Calculated properties

PdNiGe₂ (Pmn2₁), +2.4% strain along the [010] axis, no transverse cell relaxation by DFT (PBEsol) (remark: doubtful) → energy relative to the unstrained structure 5.175 meV/atom